Calculated properties

The etch step (*Si)SiCl3 + HCl(g) → *SiH + SiCl4(g) (HCl breaking the last Si-Si back bond; once the site has reacted with 2 HCl) on chlorine-passivated Si₀.₅Ge₀.₅(100)-2×1 surface with a single Cl bonded to every dimer atom (Si center with initial d(Si–Cl) = 2.04, 2.04, 2.04 Å and d(Si–Si) = 2.38 Å, breaking the 2.38 Å bond, cell area 1.22 nm²) was studied in r2SCAN+rVV10 (remark: includes the strain of a crowded layer; may include the relief of strain in an etched pit; one random arrangement of the alloy), where its r(Si–H) (newly formed bond, product) equals 1.48 Å. Within DD-r2SCAN, rhodium incorporated on the titanium sublattice in rutile (TiO₂) (total magnetic moment 3 μB for q = +2 and 2 μB for q = +1) (remark: depends on the cell's size; such values missed their lab check) is found to have a classical (Franck-Condon) emission energy for radiative electron capture at charge +2 of 2.14 eV. Within GGA-PBEsol, a cluster of 5 tin atoms on the bare (001) face of C54 TiSi₂ (unreacted with the surface) (remark: the same calculation in r2SCAN+rVV10 missed its lab check; rests on an intact structure that is metastable against reacting with the surface; the thin slab distorts; the surface is metastable, as it has a lower form) is found to have an energy change on going from the flat-lying to the heaped or upright form of 1.31 eV. A phosphorus interstitial defect in ordered GeSe₀.₂₅S₀.₇₅ (space group P1̄, triclinic) (alloy with ordered site occupancies) was studied in r2SCAN+rVV10 with HSE06 band edges (remark: a lower state may be missing; a charge may not be stable), where its (3+/+) CTL above the VBM equals 0.12 eV and its (3+/+) CTL below the CBM equals 1.50 eV. Within r2SCAN+rVV10//rev-vdW-DF2, the reaction Ru(C6H6)(chd)* → Ru(C6H6)* + chd* on Ru(10-15) precovered with 5.9 CO per nm² (1.69 nm² cell, chd: 1,3-cyclohexadiene) (remark: the same calculation in rev-vdW-DF2 missed its lab check on clean surfaces' barriers; the barrier may be too high, as the path starts above the reactants' lowest state; DFT didn't follow the whole path; it binds differently on the clean surface) is found to have a transition-state energy relative to that on the clean surface, both referenced to the gas phase of 1.31 eV. the Si₃H₈* → SiH₃SiH₂* + SiH₃* step on Si-terminated CoSi₂(111) already holding 3.6 CO* per nm² (in-plane cell area 1.12 nm²) was studied in rev-vdW-DF2 (remark: this method missed its lab check on clean surfaces' barriers), where its E_a from the adsorbed reactant equals 0.85 eV, its apparent activation barrier, referenced to the gas-phase reactant equals 0.36 eV and its transition-state energy relative to that on the clean surface, both referenced to the gas phase equals 0.12 eV. a single Hf adatom on Nb(110) was studied in RPBE (remark: the same calculation in r2SCAN+rVV10 missed its lab check on metal adatoms), where its adsorption energy relative to the free atom (negative = bound) equals -4.959 eV. Within r²SCAN, a strontium–silicon defect pair (Sr_Hf–Si_Hf) in ordered Hf₀.₅Zr₀.₅O₂ (space group Pc, monoclinic) (polar orthorhombic, layer-by-layer Hf/Zr ordering on (001), defect charge -2) (remark: such values missed their lab check) is found to have an initial-state shift in O 1s core-electron binding energy (ΔCEBE) from its perfect-crystal value, for a single atom 3.2 Å from the defect center of -0.64 eV, an initial-state shift in O 1s core-electron binding energy (ΔCEBE) from its perfect-crystal value, for a single atom 3.3 Å from the defect center of 0.15 eV, an initial-state shift in O 1s core-electron binding energy (ΔCEBE) from its perfect-crystal value, for a single atom 3.5 Å from the defect center of -0.71 eV, an initial-state shift in O 1s core-electron binding energy (ΔCEBE) from its perfect-crystal value, for a single atom 3.7 Å from the defect center of -1.07 eV, an initial-state shift in O 1s core-electron binding energy (ΔCEBE) from its perfect-crystal value, for a single atom 3.8 Å from the defect center of -0.13 eV and an initial-state shift in O 1s core-electron binding energy (ΔCEBE) from its perfect-crystal value, for a single atom 4.0 Å from the defect center of -0.58 eV. the product complex for the gas-phase ligand-exchange reaction RuF₅ + SiH(CH₃)₃ → RuHF₄ + SiF(CH₃)₃ (quartet PES) was studied in PBE0-D3(BJ)//ωB97X-D3(BJ) (remark: not checked against measurements), where its 298 K enthalpy referenced to the isolated reactants equals -268.6 kJ mol⁻¹. Within HISS, Be on Si's site in 3C-SiC (space group F-43m) (net spin 2 μB at charge 0 and 1 μB at charge -1) (remark: the spin is unsure) is found to have a ΔQ in the one-dimensional configuration coordinate diagram (0/-1) of 1.19 amu^½ Å and a ΔR_max between charge states 0 and -1 of 0.26 Å. Within r²SCAN, indium incorporated on the zinc sublattice in ordered Mg₀.₅Zn₀.₅O (space group Pmc2₁, orthorhombic) (alloy with ordered site occupancies) is found to have a number of singly occupied orbitals in the +1 charge state of 0.0 and a number of singly occupied orbitals in the 0 charge state of 1. Within TASK, a Si vacancy near the interface between SiO₂ and relaxed Si₀.₂₅Ge₀.₇₅(001) (2.4 Å from interface 1 on the Si₀.₂₅Ge₀.₇₅ side, at a site with 2 Ge and 2 Si nearest neighbours) (remark: one site in one model; one charge is only metastable; the defect moves or rebonds away from this site; includes a wider rearrangement of the stack; its rebonding leaves an atom further out short of a bond; not converged with the cell's size; the same calculation in HSE06 missed its lab check) is found to have a trap energy E_T − E_V for the -2/-3 transition, with respect to the Si₀.₂₅Ge₀.₇₅ valence band of 0.99 eV. Within harmonic transition-state theory on rev-vdW-DF2, the reaction Ni(Me-amd)* → Ni(CH3NC(CH3)NCH2)* + H* on Al-terminated NiAl(100) (Me-amd: N,N'-dimethylacetamidinate) (remark: this method missed its lab check on barriers; the barrier may be too low, as DFT didn't follow the whole path) is found to have a log10(k_1/s⁻¹), forward step, T = 200 °C of 7.9, a log10(k_1/s⁻¹), forward step, T = 300 °C of 8.8, a log10(k_1/s⁻¹), forward step, T = 400 °C of 9.5 and a log10 of the site-normalized backward rate constant in s⁻¹ at unit coverages, 300 °C of 5.7. The reaction O-Ni(acac)* + H2O → O-Ni(OH)* + Hacac (co-reactant's ligand exchange; following O-H* + Ni(acac)2 → O-Ni(acac)* + Hacac; the grafted Ni is bonded to one O and one OH of the surface) on α-cristobalite SiO₂(101) with 4.9 Q3 silanols (single Si-OH) per nm² (A = 1.63 nm² per surface cell) was studied in rev-vdW-DF2//r2SCAN+rVV10 (remark: r2SCAN+rVV10 missed its lab check on barriers; its electronic state is in doubt; the saddle may be that of another motion), where its reverse activation energy from the adsorbed products equals 0.72 eV. one Zr atom on free-standing monolayer 1T-PtSe2 with one Pt vacancy was studied in RPBE on r2SCAN+rVV10 geometries (remark: the same calculation in r2SCAN+rVV10 missed its lab check; may not be converged; the atom pulls one of the sheet's from its place; a much deeper state that heals the lattice may be missing), where its E_ads at the most favorable site, referenced to the isolated atom, positive for binding equals 11.00 eV and its most favourable site energy, adatom on the perfect sheet taken as zero equals -7.71 eV. Within r²SCAN, a hydrogen–lanthanum defect pair (Hᵢ–La_Hf) in monoclinic HfO₂ (most stable configuration of each charge state) (remark: not checked against measurements) is found to have a lowest principal elastic dipole moment at charge -2 and E_F = E_v (positive sign: defect expands the lattice) of 16.8 eV, an intermediate principal double-force moment of the defect (elastic dipole, positive = expansive), charge -2, Fermi level at the top of the valence band of 18.9 eV and a P_max(q = -2, E_F = E_VBM), largest eigenvalue of the elastic dipole tensor (positive = expansion) of 28.1 eV. the reaction (CH3)2NNH2* → N(CH3)2* + NH2* on Ir(111) precovered with 2.5 Me-amd per nm² (1.61 nm² cell, Me-amd: N,N'-dimethylacetamidinate) was studied in r2SCAN+rVV10//rev-vdW-DF2 (remark: the same calculation in rev-vdW-DF2 missed its lab check on clean surfaces' barriers), where its E_a from the adsorbed reactant equals 0.21 eV. Within optB88-vdW//rev-vdW-DF2, the reaction Ni(CH3C(O)CHC(CH2)O)(acac)* → Ni(acac)* + CH3C(O)CHC(CH2)O* on Ni/Si-terminated NiSi(010) (axes b < a < c) (acac: acetylacetonate) (remark: the same calculation in rev-vdW-DF2 missed its lab check; the surface itself rearranges; a lower path, on which other bonds change too, may exist) is found to have an E_a from the adsorbed reactant of 0.38 eV. Within LAK on r2SCAN geometries, a Ga atom (bonded to 5 O at 1.87 to 2.08 Å) in amorphous In-Ga-Zn-O (In:Ga:Zn = 3:1:1) (pristine structure from quench run 8) (remark: such values missed their lab check; a learned potential made the glass) is found to have a ⁷¹Ga C_Q of 11.3 MHz. An O atom (of a hydroxyl; neighbours Ga at 1.88 Å (which has 4 O), Ga at 1.96 Å (5 O); H at 0.982 Å; 0.98 Å from the defect) at interstitial H (charge +1; as a hydroxyl; nearest metals Ga at 2.5 Å, Ga at 2.5 Å, Ga at 2.7 Å, Ga at 2.9 Å and Ga at 3.1 Å) in amorphous Ga2O3 was studied in r²SCAN (remark: such values missed their lab check; a learned potential made the glass), where its ¹⁷O quadrupolar coupling constant C_Q equals 8.16 MHz and its asymmetry parameter of the nuclear quadrupole interaction equals 0.37. Within RPBE, a Si dangling bond (backed by three O) near the interface of SiO2 on Si(110) (4.3 Å into the amorphous SiO2 from interface 2, total charge 0, reaction: Si-H + HF → Si-F + H2) (remark: one path at one site in one model; the reactants have a lower arrangement; not checked against measurements) is found to have a barrier for the forward reaction of 1.19 eV and a ΔE = E_final − E_initial of -1.30 eV. Within rev-vdW-DF2, a bilayer of GaSe-type GaInSe2 (Se-Ga-In-Se from the bottom) on SnSe2 in AbC AbbA stacking (sites lettered from the bottom, anions in capitals, strained to a common lattice) (remark: not checked against measurements; sensitive to the choice of valence shells) is found to have an interlayer distance between facing atomic planes of 2.997 Å. Within HSE06-D3//r2SCAN+rVV10, SiH(NMe2)3 adsorbed on fluorinated bixbyite In2O3(111), with 3.4 bridging F per nm² (non-dissociative adsorption, θ = 0.56 nm⁻²) (remark: not checked against measurements; at best metastable, as a reacted form is lower in r2SCAN+rVV10; a bond of the surface opens) is found to have an adsorption energy (negative if bound) of -1.86 eV. Within r2SCAN+rVV10, a Ga dangling bond back-bonded to three N atoms near the HfO₂/GaN(0001) interface (0.7 Å into the GaN from interface 1, the Ga face, (0001), of GaN against HfO2, total charge 0, reaction: Ga• + H2 → Ga-H + H) (remark: one path at one site in one model; not checked against measurements) is found to have a reaction energy from isolated reactants to isolated products of 1.09 eV.